{"compound": "HfPtGe2", "space_group": "Pmn2_1, orthorhombic", "system": "(100) surface, 5.8-Å-thick slab", "method": "rev-vdW-DF2", "remark": "doubtful", "mean density of states in a window of roughly ±0.2 eV centred on E_F [states/eV per atom]": 0.299}
{"compound": "NbC", "space_group": "P6_3/mmc, hexagonal", "system": "(10-10) surface, 10.8-Å-thick slab", "method": "DFT-PBE", "mean density of states in a window of roughly ±0.2 eV centred on E_F [states/eV per atom]": 0.502}
{"compound": "FeCu", "space_group": "P4/mmm, tetragonal", "system": "(110) surface, 5.2-Å-thick slab", "method": "LDA (VWN)", "mean density of states in a window of roughly ±0.2 eV centred on E_F [states/eV per atom]": 1.144, "spin polarisation in the vicinity of the Fermi level [%]": -69.56, "max. atomic spin moment m_s [Bohr magnetons]": 2.807}
{"compound": "TiWGa6", "space_group": "C2/m, monoclinic", "system": "(010) surface, 9.5-Å-thick slab", "method": "DFT-r2SCAN", "mean density of states in a window of roughly ±0.2 eV centred on E_F [states/eV per atom]": 0.540}
{"compound": "TaSnTe4", "space_group": "P2/m", "system": "sheet, 1 layer", "method": "DFT-PBEsol", "remark": "doubtful", "mean density of states in a window of roughly ±0.2 eV centred on E_F [states/eV per atom]": 0.318}
{"compound": "Ga2NAs", "space_group": "P3m1, trigonal", "method": "RPBE", "mean density of states in a window of roughly ±0.2 eV centred on E_F [states/eV per atom]": 0.135}
{"compound": "TiMoC", "space_group": "P3m1, trigonal", "system": "(11-20) surface, 7.5-Å-thick slab", "method": "DFT-PBE", "mean density of states in a window of roughly ±0.2 eV centred on E_F [states/eV per atom]": 0.755}
{"compound": "MgReN2", "space_group": "P6_3/mmc, hexagonal", "system": "(11-20) surface, 5.8-Å-thick slab", "method": "DFT-r2SCAN", "mean density of states in a window of roughly ±0.2 eV centred on E_F [states/eV per atom]": 0.501}
{"compound": "Fe", "system": "thin (111)-oriented layer, thickness ≈ 8 Å, Co substituted for the outermost Fe", "method": "DFT-PBE", "mean density of states in a window of roughly ±0.2 eV centred on E_F [states/eV per atom]": 1.653, "spin polarisation in the vicinity of the Fermi level [%]": -17.94, "max. atomic spin moment m_s [Bohr magnetons]": 1.651}
{"compound": "gamma-TiAl", "space_group": "P4/mmm", "system": "(101) surface, 4.6 Å film", "method": "DFT-PBEsol", "mean density of states in a window of roughly ±0.2 eV centred on E_F [states/eV per atom]": 1.591}
{"compound": "ordered W0.5Mo0.5Si2", "space_group": "P4/mmm, tetragonal", "system": "(110) surface, 9.0-Å-thick slab", "method": "optB88-vdW", "mean density of states in a window of roughly ±0.2 eV centred on E_F [states/eV per atom]": 0.454}
{"compound": "CoMoS2Se2", "space_group": "Cm, monoclinic", "method": "DFT (LDA)", "mean density of states in a window of roughly ±0.2 eV centred on E_F [states/eV per atom]": 0.638}
{"compound": "hcp Al", "system": "(10-10) surface, 4.9-Å-thick slab", "method": "WC", "mean density of states in a window of roughly ±0.2 eV centred on E_F [states/eV per atom]": 0.487}
{"compound": "Hf2CN", "space_group": "P4/mmm", "system": "(110) surface, 9.1 Å film", "method": "DFT-PBE", "mean density of states in a window of roughly ±0.2 eV centred on E_F [states/eV per atom]": 0.181}
{"compound": "Ta2C", "system": "thin (10-10)-oriented layer, thickness ≈ 8 Å, V substituted for the outermost Ta", "method": "DFT-PBE", "mean density of states in a window of roughly ±0.2 eV centred on E_F [states/eV per atom]": 0.699, "spin polarisation in the vicinity of the Fermi level [%]": 16.24, "max. atomic spin moment m_s [Bohr magnetons]": 1.188}
{"compound": "MgIn3", "space_group": "I4/mmm, tetragonal", "system": "(100) surface, 6.9-Å-thick slab", "method": "DFT-r2SCAN", "mean density of states in a window of roughly ±0.2 eV centred on E_F [states/eV per atom]": 0.510}
{"compound": "L10 NiZn", "method": "DFT-PBEsol", "mean density of states in a window of roughly ±0.2 eV centred on E_F [states/eV per atom]": 0.316}
{"compound": "WRe", "system": "thin (010)-oriented layer, approx. thickness: 9 Å, orientation: {110} (parent cubic basis)", "method": "DFT-PBEsol", "mean density of states in a window of roughly ±0.2 eV centred on E_F [states/eV per atom]": 1.066}
{"compound": "RuNiGe2", "space_group": "P2_1, monoclinic", "system": "(100) surface, 14.3-Å-thick slab", "method": "PBE+rVV10L", "mean density of states in a window of roughly ±0.2 eV centred on E_F [states/eV per atom]": 0.465}
{"compound": "TiSnS2Se2", "space_group": "Cm, monoclinic", "method": "r²SCAN+rVV10", "mean density of states in a window of roughly ±0.2 eV centred on E_F [states/eV per atom]": 0.195}
{"compound": "rock-salt InN", "system": "(001) surface, 11.6-Å-thick slab", "method": "r²SCAN+rVV10", "mean density of states in a window of roughly ±0.2 eV centred on E_F [states/eV per atom]": 0.107}
{"compound": "WAlAs", "space_group": "I4mm, tetragonal", "system": "(110) surface, 11.6-Å-thick slab", "method": "DFT-PBE", "mean density of states in a window of roughly ±0.2 eV centred on E_F [states/eV per atom]": 0.573}
{"compound": "HfN", "space_group": "P6_3/mmc, hexagonal", "method": "BLYP", "mean density of states in a window of roughly ±0.2 eV centred on E_F [states/eV per atom]": 0.255}
{"compound": "orthorhombic RuB2", "system": "(100) surface, 7.1-Å-thick slab", "method": "PW91", "mean density of states in a window of roughly ±0.2 eV centred on E_F [states/eV per atom]": 0.288}
{"compound": "C54 TiSi2", "space_group": "Fddd, orthorhombic", "system": "(100) surface, 4.8-Å-thick slab", "method": "PW91", "mean density of states in a window of roughly ±0.2 eV centred on E_F [states/eV per atom]": 0.622}
{"compound": "TaWS4", "space_group": "Cm, monoclinic", "method": "rev-vdW-DF2", "mean density of states in a window of roughly ±0.2 eV centred on E_F [states/eV per atom]": 0.395}
{"compound": "V3Ga", "space_group": "Cmmm, orthorhombic", "system": "(010) surface, 4.2-Å-thick slab", "method": "RPBE+SOC", "mean density of states in a window of roughly ±0.2 eV centred on E_F [states/eV per atom]": 1.108}
{"compound": "NiSe", "space_group": "P4/nmm", "system": "sheet, 2 layers", "method": "DFT (LDA)", "mean density of states in a window of roughly ±0.2 eV centred on E_F [states/eV per atom]": 1.105}
{"compound": "gamma-CuTi-type ZrAg", "system": "(110) surface, 4.9-Å-thick slab", "method": "DFT-PBEsol", "mean density of states in a window of roughly ±0.2 eV centred on E_F [states/eV per atom]": 1.099}
{"compound": "ScN", "system": "(001) film, about 14 Å thick, with Ti for the outermost Sc", "method": "WC", "mean density of states in a window of roughly ±0.2 eV centred on E_F [states/eV per atom]": 0.320, "max. atomic spin moment m_s [Bohr magnetons]": 0.000}
{"compound": "hexagonal WN", "space_group": "P-6m2, hexagonal", "method": "DFT (LDA)", "mean density of states in a window of roughly ±0.2 eV centred on E_F [states/eV per atom]": 0.509, "Fermi-surface average of v_F [10⁵ m/s]": 7.131}
{"compound": "HfSTe", "space_group": "P3m1, trigonal", "system": "two-dimensional structure, thickness 1 layer", "method": "r²SCAN+rVV10+SOC", "mean density of states in a window of roughly ±0.2 eV centred on E_F [states/eV per atom]": 0.148}